Simulation summary

When B_Ga-Ga_i in alpha-gallium nitride (charge 0, spin 1/2, about Cs symmetry, nucleus: Ga with 3 N at 1.94 to 1.95 Å and 1 B at 2.00 Å, 2.99 Å from the atom with the most spin) is calculated with DD-PBE0 on HSE06 geometries, the C_Q(⁶⁹Ga) is -14.5 MHz and the Voronoi spin population of the atom is 0.100 electrons.